Task: estimate the r2SCAN result for a (010)-oriented Pd8Au2Tl surface in C2/m.
Answer: E_vac − EF 4.95 eV

Q: What does the study of doping limits (r2SCAN, against HSE06's band edges) give for Al4SiC4 in Pnma?
A: The E_pin(p-type) − E_VBM is 1.14 eV and the n-type Fermi-level limit below EC is 0.50 eV.

Q: What does RPBE give for the (131) surface of MgPd4Au in Cmmm?
A: The E_ads(C) from RPBE is 2.43 eV.

Task: estimate the r2SCAN result for a neutral Cu vacancy in Cu2HgSnTeS3 in Cm (Cu-rich).
Answer: E_f 0.52 eV